DFT results

SiSn (Imm2)
functional: PBEsol on HSE06 bands + spin-orbit coupling
remark: doubtful
one-third of the trace of the electron mobility tensor at room temperature: 3214 cm² V⁻¹ s⁻¹
electron mobility along the stress direction at room temperature: 4140 cm² V⁻¹ s⁻¹

GeSi3 (P3m1), +1.2% biaxial strain in the (0001) plane
functional: PBEsol on HSE06 bands + spin-orbit coupling
remark: doubtful
one-third of the trace of the electron mobility tensor at room temperature: 663.4 cm² V⁻¹ s⁻¹
300 K electron mobility averaged within the strain plane: 905.1 cm² V⁻¹ s⁻¹
out-of-plane electron mobility at room temperature under in-plane strain: 180.0 cm² V⁻¹ s⁻¹
direction-averaged hole drift mobility at room temperature: 2952 cm² V⁻¹ s⁻¹
average hole drift mobility in the plane of strain at room temperature: 3562 cm² V⁻¹ s⁻¹
p-type carrier mobility at room temperature, perpendicular to the plane of applied strain: 1730 cm² V⁻¹ s⁻¹

GaAlB₂N₄ (Pm), (010) biaxial strain, ε = +1.5%
functional: PBEsol on HSE06 bands + spin-orbit coupling
one-third of the trace of the electron mobility tensor at room temperature: 46.06 cm² V⁻¹ s⁻¹
300 K electron mobility averaged within the strain plane: 56.56 cm² V⁻¹ s⁻¹
out-of-plane electron mobility at room temperature under in-plane strain: 25.08 cm² V⁻¹ s⁻¹
direction-averaged hole drift mobility at room temperature: 107.4 cm² V⁻¹ s⁻¹
average hole drift mobility in the plane of strain at room temperature: 37.99 cm² V⁻¹ s⁻¹
p-type carrier mobility at room temperature, perpendicular to the plane of applied strain: 246.1 cm² V⁻¹ s⁻¹

MgGeTe₂ (R3̄m)
functional: PBEsol on HSE06 bands + spin-orbit coupling
one-third of the trace of the electron mobility tensor at room temperature: 245.3 cm² V⁻¹ s⁻¹
basal-plane electron mobility at room temperature: 239.0 cm² V⁻¹ s⁻¹
μe,∥c (300 K): 257.8 cm² V⁻¹ s⁻¹
direction-averaged hole drift mobility at room temperature: 35.92 cm² V⁻¹ s⁻¹
hole mobility perpendicular to the c axis at room temperature: 35.12 cm² V⁻¹ s⁻¹
c-axis hole mobility at room temperature: 37.51 cm² V⁻¹ s⁻¹

AlBN2 (Pmn21), +3% biaxial strain in the (100) plane
functional: PBEsol on HSE06 bands + spin-orbit coupling
one-third of the trace of the electron mobility tensor at room temperature: 252.6 cm² V⁻¹ s⁻¹
300 K electron mobility averaged within the strain plane: 264.0 cm² V⁻¹ s⁻¹
out-of-plane electron mobility at room temperature under in-plane strain: 229.8 cm² V⁻¹ s⁻¹
direction-averaged hole drift mobility at room temperature: 70.54 cm² V⁻¹ s⁻¹
average hole drift mobility in the plane of strain at room temperature: 22.08 cm² V⁻¹ s⁻¹
p-type carrier mobility at room temperature, perpendicular to the plane of applied strain: 167.5 cm² V⁻¹ s⁻¹

TiIrZnAl (F-43m), -3% uniaxial strain along [111]
functional: PBEsol on HSE06 bands + spin-orbit coupling
one-third of the trace of the electron mobility tensor at room temperature: 32.99 cm² V⁻¹ s⁻¹
electron mobility along the stress direction at room temperature: 32.94 cm² V⁻¹ s⁻¹
mean transverse electron mobility (⊥ to the loading axis, 300 K): 33.02 cm² V⁻¹ s⁻¹
direction-averaged hole drift mobility at room temperature: 101.3 cm² V⁻¹ s⁻¹
300 K mobility of holes in the loading direction: 107.6 cm² V⁻¹ s⁻¹
average hole mobility perpendicular to the stress at room temperature: 98.15 cm² V⁻¹ s⁻¹

SrCa₂As₂ (P3̄m1)
functional: PBEsol on HSE06 bands + spin-orbit coupling
one-third of the trace of the electron mobility tensor at room temperature: 29.34 cm² V⁻¹ s⁻¹
basal-plane electron mobility at room temperature: 32.50 cm² V⁻¹ s⁻¹
μe,∥c (300 K): 23.00 cm² V⁻¹ s⁻¹
direction-averaged hole drift mobility at room temperature: 19.43 cm² V⁻¹ s⁻¹
hole mobility perpendicular to the c axis at room temperature: 9.218 cm² V⁻¹ s⁻¹
c-axis hole mobility at room temperature: 39.84 cm² V⁻¹ s⁻¹

LiZrRuP (F4̄3m)
functional: PBEsol on HSE06 bands + spin-orbit coupling
one-third of the trace of the electron mobility tensor at room temperature: 26.23 cm² V⁻¹ s⁻¹
direction-averaged hole drift mobility at room temperature: 104.0 cm² V⁻¹ s⁻¹

Al₄P₃Sb (I4̄2m)
functional: PBEsol on HSE06 bands + spin-orbit coupling
one-third of the trace of the electron mobility tensor at room temperature: 838.9 cm² V⁻¹ s⁻¹
basal-plane electron mobility at room temperature: 716.1 cm² V⁻¹ s⁻¹
μe,∥c (300 K): 1084 cm² V⁻¹ s⁻¹
direction-averaged hole drift mobility at room temperature: 174.6 cm² V⁻¹ s⁻¹
hole mobility perpendicular to the c axis at room temperature: 187.1 cm² V⁻¹ s⁻¹
c-axis hole mobility at room temperature: 149.6 cm² V⁻¹ s⁻¹

LiCa₂NS (P4/mmm)
functional: PBEsol on HSE06 bands + spin-orbit coupling
one-third of the trace of the electron mobility tensor at room temperature: 73.70 cm² V⁻¹ s⁻¹
basal-plane electron mobility at room temperature: 75.93 cm² V⁻¹ s⁻¹
μe,∥c (300 K): 69.25 cm² V⁻¹ s⁻¹

In₃AlN₄ (R3̄m)
functional: PBEsol on HSE06 bands + spin-orbit coupling
one-third of the trace of the electron mobility tensor at room temperature: 1460 cm² V⁻¹ s⁻¹
basal-plane electron mobility at room temperature: 1417 cm² V⁻¹ s⁻¹
μe,∥c (300 K): 1545 cm² V⁻¹ s⁻¹
direction-averaged hole drift mobility at room temperature: 47.58 cm² V⁻¹ s⁻¹
hole mobility perpendicular to the c axis at room temperature: 39.69 cm² V⁻¹ s⁻¹
c-axis hole mobility at room temperature: 63.35 cm² V⁻¹ s⁻¹
observed: Al0.25In0.75N (alloy, P63mc): electron mobility 2 cm²/(V s) (film, 8e+19 carriers per cm³, RF reactive magnetron sputtered near 300 °C); In0.75Al0.25N (alloy, P63mc): electron mobility 2 cm²/(V s) (film, 8e+19 carriers per cm³)

NaBiSeTe (R3m)
functional: PBEsol on HSE06 bands + spin-orbit coupling
remark: doubtful
one-third of the trace of the electron mobility tensor at room temperature: 169.1 cm² V⁻¹ s⁻¹
basal-plane electron mobility at room temperature: 223.5 cm² V⁻¹ s⁻¹
μe,∥c (300 K): 60.18 cm² V⁻¹ s⁻¹

Zn₃WN₄ (I4̄2m), (100) biaxial strain, ε = -3%
functional: PBEsol on HSE06 bands + spin-orbit coupling
one-third of the trace of the electron mobility tensor at room temperature: 76.65 cm² V⁻¹ s⁻¹
300 K electron mobility averaged within the strain plane: 60.22 cm² V⁻¹ s⁻¹
out-of-plane electron mobility at room temperature under in-plane strain: 109.5 cm² V⁻¹ s⁻¹
direction-averaged hole drift mobility at room temperature: 72.50 cm² V⁻¹ s⁻¹
average hole drift mobility in the plane of strain at room temperature: 79.84 cm² V⁻¹ s⁻¹
p-type carrier mobility at room temperature, perpendicular to the plane of applied strain: 57.81 cm² V⁻¹ s⁻¹

ZnGeO3 (Amm2), +2% uniaxial strain along [010]
functional: PBEsol on HSE06 bands + spin-orbit coupling
one-third of the trace of the electron mobility tensor at room temperature: 136.7 cm² V⁻¹ s⁻¹
electron mobility along the stress direction at room temperature: 128.7 cm² V⁻¹ s⁻¹
mean transverse electron mobility (⊥ to the loading axis, 300 K): 140.6 cm² V⁻¹ s⁻¹

YAgSe₂ (P3m1)
functional: PBEsol on HSE06 bands + spin-orbit coupling
one-third of the trace of the electron mobility tensor at room temperature: 22.67 cm² V⁻¹ s⁻¹
basal-plane electron mobility at room temperature: 25.29 cm² V⁻¹ s⁻¹
μe,∥c (300 K): 17.42 cm² V⁻¹ s⁻¹
direction-averaged hole drift mobility at room temperature: 39.34 cm² V⁻¹ s⁻¹
hole mobility perpendicular to the c axis at room temperature: 38.21 cm² V⁻¹ s⁻¹
c-axis hole mobility at room temperature: 41.59 cm² V⁻¹ s⁻¹

Al₂NP (Cm), -1% uniaxial deformation along [100]
functional: PBEsol on HSE06 bands + spin-orbit coupling
one-third of the trace of the electron mobility tensor at room temperature: 508.4 cm² V⁻¹ s⁻¹
electron mobility along the stress direction at room temperature: 438.3 cm² V⁻¹ s⁻¹
mean transverse electron mobility (⊥ to the loading axis, 300 K): 543.4 cm² V⁻¹ s⁻¹
direction-averaged hole drift mobility at room temperature: 88.93 cm² V⁻¹ s⁻¹
300 K mobility of holes in the loading direction: 39.48 cm² V⁻¹ s⁻¹
average hole mobility perpendicular to the stress at room temperature: 113.7 cm² V⁻¹ s⁻¹